We ran r2SCAN on LaPd2PtSi [I4mm, #107] and found that its DOS(EF) is 0.52 per eV per atom. When Cs3RuCl7 [P4/mbm] is calculated with r²SCAN+rVV10, the mean net atomic charge of Cs from Bader analysis is 0.88 e, the mean net atomic charge of Ru from Bader analysis is 1.44 e and the mean net atomic charge of Cl from Bader analysis is -0.58 e. We ran r2SCAN on Rb2PrNpO6 [Fm-3m, #225] and found that its splitting of the top two valence bands is 0.00 eV. When Rb2MnS2 [Ibam] is calculated with HSE06, the computed bandgap is 3.46 eV.